Simulation summary

HSE06 on r2SCAN geometries predicts that an O atom (bonded to 1 In, 1 Ga and 1 Zn; 3.83 Å from the defect) at an O vacancy holding one H (charge -1; as H on metal; the missing O was bonded to 2 In, 1 Ga and 1 Zn; nearest metals In at 1.5 Å, In at 1.8 Å, In at 2.6 Å, In at 2.8 Å and Ga at 3.4 Å) in a-In–Ga–Zn–O with cation ratio In:Ga:Zn = 2:3:1 (remark: such values missed their lab check; a learned potential made the glass; metals trap two of the electrons, and in HSE06 such forms are almost never as stable as charge +1) has a ¹⁷O quadrupolar coupling constant C_Q of -4.99 MHz.
LAK on r2SCAN geometries gives an O atom (bonded to 2 Ga and 2 Zn at 1.88 to 2.08 Å) in non-crystalline InGaZnO<sub>4</sub> (no defects, quench #4) (remark: such values missed their lab check; a learned potential made the glass) a ¹⁷O quadrupolar coupling constant C_Q of 2.11 MHz.
r2SCAN predicts that an O atom (bonded to 1 In and 3 Zn; 3.26 Å from the defect) at an O vacancy holding one H (charge -1; as H on metal; the missing O was bonded to 1 In, 1 Ga and 1 Zn; nearest metals In at 1.7 Å, In at 2.0 Å, In at 2.3 Å, Zn at 2.3 Å and Zn at 3.7 Å) in a-In–Ga–Zn–O with cation ratio In:Ga:Zn = 5:1:6 (remark: such values missed their lab check; a learned potential made the glass; the structure isn't a minimum in HSE06; metals trap two of the electrons, and in HSE06 such forms are almost never as stable as charge +1) has a ¹⁷O quadrupolar coupling constant C_Q of 2.24 MHz and a η<sub>Q</sub> of 0.18.
HSE06 on r2SCAN geometries predicts that an O atom (neighbours Ga at 1.81 Å (which has 4 O), Zn at 1.95 Å (4 O), In at 2.28 Å (4 O); 3.19 Å from the defect) at an O vacancy (charge 0; the missing O was bonded to 1 In and 2 Ga; nearest metals Ga at 1.4 Å, In at 1.7 Å, Ga at 2.9 Å, Zn at 3.3 Å and Ga at 3.4 Å) in a-In–Ga–Zn–O with cation ratio In:Ga:Zn = 1:2:1 (remark: such values missed their lab check; a learned potential made the glass) has a ¹⁷O quadrupolar coupling constant C_Q of 4.89 MHz and a η<sub>Q</sub> of 0.40.
r2SCAN predicts that an O atom (bonded to 2 Ga and 2 Zn; 2.77 Å from the defect) at an O vacancy holding one H (charge +1; as H on metal; the missing O was bonded to 1 In, 1 Ga and 1 Zn; nearest metals Zn at 1.7 Å, Ga at 2.0 Å, In at 2.6 Å, Ga at 3.1 Å and Ga at 3.2 Å) in amorphous In-Ga-Zn oxide (In:Ga:Zn = 1:3:2) (remark: such values missed their lab check; a learned potential made the glass) has a ¹⁷O quadrupolar coupling constant C_Q of -2.04 MHz and a η<sub>Q</sub> of 0.83.
LAK on r2SCAN geometries gives an O atom (neighbours In at 2.02 Å (which has 6 O), In at 2.04 Å (5 O), In at 2.06 Å (4 O); 2.4 Å from the defect) at interstitial H (charge -1; as H on metal; nearest metals In at 1.9 Å, In at 2.0 Å, In at 3.2 Å, In at 3.4 Å and In at 3.5 Å) in amorphous ternary oxide containing indium and gallium in a mole ratio of 3 to 1 (remark: such values missed their lab check; a learned potential made the glass; usually not the lowest form at this charge) a ¹⁷O quadrupolar coupling constant C_Q of 5.20 MHz and a η<sub>Q</sub> of 0.44.
HSE06 on r2SCAN geometries predicts that an O atom (bonded to 1 In and 3 Zn at 1.99 to 2.08 Å) in amorphous ternary oxide containing indium and zinc in a mole ratio of 1 to 5 (no defects, quench #1) (remark: such values missed their lab check; a learned potential made the glass) has a ¹⁷O quadrupolar coupling constant C_Q of -2.91 MHz.
HSE06 on r2SCAN geometries predicts that an O atom (bonded to 4 In; 3.58 Å from the defect) at interstitial H (charge -1; as a hydroxyl; nearest metals In at 2.9 Å, In at 2.9 Å, In at 2.9 Å, In at 3.0 Å and In at 3.0 Å) in non-crystalline In<sub>2</sub>O<sub>3</sub> (remark: such values missed their lab check; a learned potential made the glass; it may ionize in a larger cell; metals trap two of the electrons, and in HSE06 such forms are almost never as stable as charge +1; includes a lasting rearrangement of the glass) has a ¹⁷O quadrupolar coupling constant C_Q of 1.96 MHz.
HSE06 on r2SCAN geometries gives an O atom (bonded to 1 In and 3 Zn; 3.53 Å from the defect) at interstitial H (charge +1; as a hydroxyl; nearest metals Zn at 2.5 Å, Zn at 2.6 Å, In at 2.8 Å, Zn at 2.8 Å and Zn at 2.9 Å) in amorphous In-Ga-Zn oxide (In:Ga:Zn = 1:1:2) (remark: such values missed their lab check; a learned potential made the glass) a ¹⁷O quadrupolar coupling constant C_Q of 4.30 MHz.
r2SCAN predicts that an O atom (bonded to 1 In and 2 Ga; 3.18 Å from the defect) at an O vacancy (charge +2; the missing O was bonded to 2 In and 1 Ga; nearest metals Ga at 2.1 Å, In at 2.4 Å, In at 2.7 Å, Ga at 3.0 Å and Ga at 3.4 Å) in amorphous ternary oxide containing indium and gallium in a mole ratio of 1 to 2 (remark: such values missed their lab check; a learned potential made the glass) has a ¹⁷O quadrupolar coupling constant C_Q of 4.42 MHz and a η<sub>Q</sub> of 0.61.
LAK on r2SCAN geometries gives an O atom (bonded to 1 In, 1 Ga and 2 Zn; 3.08 Å from the defect) at interstitial H (charge -1; as H on metal; nearest metals Zn at 1.6 Å, Zn at 1.7 Å, In at 2.6 Å, Ga at 2.9 Å and Zn at 3.2 Å) in amorphous In-Ga-Zn oxide (In:Ga:Zn = 2:1:1) (remark: such values missed their lab check; a learned potential made the glass; usually not the lowest form at this charge; includes a lasting rearrangement of the glass; the sign means little, as η is near 1) a ¹⁷O quadrupolar coupling constant C_Q of -3.52 MHz.
LAK on r2SCAN geometries predicts that an O atom (bonded to 3 Ga; to 4 Ga without the defect; 2.05 Å from the defect) at an O vacancy (charge +2; the missing O was bonded to 3 Ga; nearest metals Ga at 2.3 Å, Ga at 2.3 Å, Ga at 2.6 Å, Ga at 2.8 Å and Ga at 3.5 Å) in amorphous Ga-Zn oxide (Ga:Zn = 5:1) (remark: such values missed their lab check; a learned potential made the glass) has a ¹⁷O quadrupolar coupling constant C_Q of 3.88 MHz.
r2SCAN gives an O atom (bonded to 3 Ga at 1.87 to 1.92 Å) in a-In–Ga–Zn–O with cation ratio In:Ga:Zn = 1:1:4 (no defects, quench #3) (remark: such values missed their lab check; a learned potential made the glass) a ¹⁷O quadrupolar coupling constant C_Q of 5.37 MHz and a η<sub>Q</sub> of 0.12.
LAK on r2SCAN geometries gives an O atom (bonded to 3 Ga; 3.94 Å from the defect) at interstitial H (charge +1; as a hydroxyl; nearest metals Ga at 2.3 Å, Ga at 2.4 Å, Ga at 2.5 Å, In at 3.1 Å and In at 3.2 Å) in amorphous ternary oxide containing indium and gallium in a mole ratio of 1 to 5 (remark: such values missed their lab check; a learned potential made the glass) a ¹⁷O quadrupolar coupling constant C_Q of 4.59 MHz.
r2SCAN predicts that an O atom (bonded to 4 Zn; 3.39 Å from the defect) at an O vacancy (charge 0; the missing O was bonded to 1 Ga and 2 Zn; nearest metals Ga at 1.5 Å, Zn at 1.6 Å, Zn at 2.0 Å, Ga at 3.1 Å and Zn at 3.6 Å) in amorphous ternary oxide containing gallium and zinc in a mole ratio of 1 to 2 (remark: such values missed their lab check; a learned potential made the glass) has a ¹⁷O quadrupolar coupling constant C_Q of 2.31 MHz and a η<sub>Q</sub> of 0.09.
r2SCAN with semicore states predicts that an O atom (bonded to 4 Zn at 1.98 to 2.14 Å) in amorphous ternary oxide containing indium and zinc in a mole ratio of 1 to 3 (no defects, quench #1) (remark: such values missed their lab check; a learned potential made the glass) has a ¹⁷O quadrupolar coupling constant C_Q of -1.82 MHz.
LAK on r2SCAN geometries gives an O atom (bonded to 2 Ga and 1 Zn; 3.37 Å from the defect) at interstitial H (charge -1; as a hydroxyl; nearest metals Ga at 2.4 Å, Zn at 2.4 Å, Ga at 2.7 Å, Ga at 2.9 Å and Ga at 2.9 Å) in amorphous ternary oxide containing gallium and zinc in a mole ratio of 2 to 1 (remark: such values missed their lab check; a learned potential made the glass; metals trap two of the electrons, and in HSE06 such forms are almost never as stable as charge +1; includes a lasting rearrangement of the glass) a ¹⁷O quadrupolar coupling constant C_Q of 5.57 MHz.
r2SCAN predicts that an O atom (bonded to 2 In and 2 Zn; 3.08 Å from the defect) at an O vacancy holding one H (charge -1; as H on metal; the missing O was bonded to 3 In and 1 Zn; nearest metals In at 1.9 Å, In at 2.2 Å, In at 2.2 Å, In at 2.4 Å and Zn at 2.9 Å) in a-In–Ga–Zn–O with cation ratio In:Ga:Zn = 4:2:3 (remark: such values missed their lab check; a learned potential made the glass; it may ionize in a larger cell; metals trap two of the electrons, and in HSE06 such forms are almost never as stable as charge +1) has a ¹⁷O quadrupolar coupling constant C_Q of 3.07 MHz and a η<sub>Q</sub> of 0.54.
LAK on r2SCAN geometries predicts that an O atom (bonded to 2 In, 1 Ga and 1 Zn; 3.95 Å from the defect) at interstitial H (charge -1; as H on metal; nearest metals In at 1.9 Å, In at 1.9 Å, In at 2.5 Å, In at 2.8 Å and Zn at 3.3 Å) in a-In–Ga–Zn–O with cation ratio In:Ga:Zn = 5:1:3 (remark: such values missed their lab check; a learned potential made the glass; usually not the lowest form at this charge) has a ¹⁷O quadrupolar coupling constant C_Q of -2.59 MHz.
r2SCAN gives an O atom (bonded to 1 Ga and 3 Zn; 3.93 Å from the defect) at interstitial H (charge -1; as a hydroxyl; nearest metals Ga at 2.4 Å, Ga at 2.5 Å, Zn at 2.5 Å, Ga at 2.7 Å and Ga at 2.9 Å) in amorphous ternary oxide containing gallium and zinc in a mole ratio of 1 to 1 (remark: such values missed their lab check; a learned potential made the glass; metals trap two of the electrons, and in HSE06 such forms are almost never as stable as charge +1; includes a lasting rearrangement of the glass; the sign means little, as η is near 1) a ¹⁷O quadrupolar coupling constant C_Q of 3.38 MHz and a η<sub>Q</sub> of 0.99.
HSE06 on r2SCAN geometries gives an O atom (bonded to 2 In and 1 Ga; 2.63 Å from the defect) at an O vacancy holding one H (charge +1; as H on metal; the missing O was bonded to 4 In; nearest metals In at 2.0 Å, In at 2.3 Å, In at 2.6 Å, In at 2.6 Å and In at 3.5 Å) in amorphous In-Ga-Zn oxide (In:Ga:Zn = 4:1:1) (remark: such values missed their lab check; a learned potential made the glass) a ¹⁷O quadrupolar coupling constant C_Q of 4.02 MHz.
r2SCAN predicts that an O atom (bonded to 2 In and 2 Zn; 3.17 Å from the defect) at an O vacancy holding one H (charge +1; as H on metal; the missing O was bonded to 1 In, 1 Ga and 1 Zn; nearest metals Ga at 1.6 Å, Zn at 2.0 Å, In at 2.4 Å, Zn at 3.5 Å and Zn at 3.7 Å) in a-In–Ga–Zn–O with cation ratio In:Ga:Zn = 2:1:2 (remark: such values missed their lab check; a learned potential made the glass; the sign means little, as η is near 1) has a ¹⁷O quadrupolar coupling constant C_Q of -1.80 MHz and a η<sub>Q</sub> of 0.93.
HSE06 on r2SCAN geometries predicts that an O atom (bonded to 1 In and 2 Ga; 3.34 Å from the defect) at interstitial H (charge -1; as a hydroxyl; nearest metals Ga at 2.3 Å, Ga at 2.8 Å, In at 2.9 Å, Zn at 2.9 Å and In at 3.3 Å) in a-In–Ga–Zn–O with cation ratio In:Ga:Zn = 2:2:1 (remark: such values missed their lab check; a learned potential made the glass; metals trap two of the electrons, and in HSE06 such forms are almost never as stable as charge +1; includes a lasting rearrangement of the glass) has a ¹⁷O quadrupolar coupling constant C_Q of 5.19 MHz.
r2SCAN predicts that an O atom (bonded to 2 Ga and 1 Zn; 3.16 Å from the defect) at an O vacancy (charge +2; the missing O was bonded to 1 In, 1 Ga and 1 Zn; nearest metals Ga at 2.3 Å, Zn at 2.4 Å, In at 2.5 Å, Ga at 2.7 Å and Zn at 3.2 Å) in a-In–Ga–Zn–O with cation ratio In:Ga:Zn = 1:3:6 (remark: such values missed their lab check; a learned potential made the glass) has a ¹⁷O quadrupolar coupling constant C_Q of 4.66 MHz and a η<sub>Q</sub> of 0.53.
LAK on r2SCAN geometries predicts that an O atom (bonded to 3 In; 3.80 Å from the defect) at an O vacancy holding two H (charge 0; as two H on metals; the missing O was bonded to 2 In, 1 Ga and 1 Zn; nearest metals Ga at 2.2 Å, Zn at 2.2 Å, In at 2.2 Å, In at 2.3 Å and In at 3.6 Å) in a-In–Ga–Zn–O with cation ratio In:Ga:Zn = 10:1:1 (remark: such values missed their lab check; a learned potential made the glass) has a ¹⁷O quadrupolar coupling constant C_Q of 5.33 MHz.
LAK on r2SCAN geometries gives an O atom (bonded to 4 Zn; 3.07 Å from the defect) at an O vacancy holding one H (charge +1; as H on metal; the missing O was bonded to 1 In and 3 Zn; nearest metals In at 2.0 Å, Zn at 2.1 Å, Zn at 2.2 Å, Zn at 2.7 Å and Zn at 3.2 Å) in a-In–Ga–Zn–O with cation ratio In:Ga:Zn = 3:1:1 (remark: such values missed their lab check; a learned potential made the glass; the sign means little, as η is near 1) a ¹⁷O quadrupolar coupling constant C_Q of 0.85 MHz.
HSE06 on r2SCAN geometries gives an O atom (bonded to 1 Ga and 3 Zn at 1.91 to 2.03 Å) in amorphous ternary oxide containing gallium and zinc in a mole ratio of 1 to 5 (no defects, quench #1) (remark: such values missed their lab check; a learned potential made the glass) a ¹⁷O quadrupolar coupling constant C_Q of -1.91 MHz.
r2SCAN gives an O atom (neighbours Ga at 1.81 Å (which has 4 O), Ga at 1.84 Å (4 O), Ga at 2.01 Å (5 O); 2.26 Å from the defect) at an O vacancy holding one H (charge +1; as H on metal; the missing O was bonded to 3 Ga; nearest metals Ga at 1.8 Å, Ga at 2.0 Å, Ga at 2.1 Å, Ga at 2.8 Å and Ga at 3.4 Å) in a-In–Ga–Zn–O with cation ratio In:Ga:Zn = 1:4:1 (remark: such values missed their lab check; a learned potential made the glass) a ¹⁷O quadrupolar coupling constant C_Q of 6.12 MHz and a η<sub>Q</sub> of 0.50.
LAK on r2SCAN geometries predicts that an O atom (bonded to 4 Ga at 1.86 to 2.23 Å) in amorphous Ga2O3 (defect-free, quenched sample 1) (remark: such values missed their lab check; a learned potential made the glass) has a ¹⁷O quadrupolar coupling constant C_Q of 4.60 MHz.